DFT results

Sc4TaV3Ir8Sb8 [P-4] was studied in r2SCAN, where its energy of formation equals -0.83 eV/atom. Within r2SCAN, thorium iron boride (Th₂FeB₁₀) [Pbam, no. 55] is found to have an energy of formation of -0.62 eV/atom. Within r2SCAN, lithium silver selenide (Li₄Ag₃Se) [Cmcm, no. 63] is found to have an energy of formation of -0.58 eV/atom. Within HSE06, Si₇P₈ [P2₁/m, no. 11] is found to have an energy of formation of -0.16 eV/atom.